Calculated properties

Within DFT (r2SCAN), Ti₂InBa₃O₉ (space group P3̄m1) is found to have a g(EF) of 0.36 per eV per atom.

Within DFT (r2SCAN), Zr2Ni2Sn (space group P4/mbm) is found to have a R at λ = 450 nm of 53 %, a R at λ = 550 nm of 54 %, a R at λ = 633 nm of 53 % and a R at λ = 650 nm of 53 %.

zirconium(IV) telluride (ZrTe₂) (space group P6₃mc) was studied in r2SCAN+rVV10, where its K0 equals 26 GPa.

Within DFT (r2SCAN), InZnNbTi (space group Pmmm) is found to have a small-sphere absorption in water over the 400–700 nm range of 14 μm²/μm³ and a small-sphere absorption in water over the 700–1350 nm range of 6.0 μm²/μm³.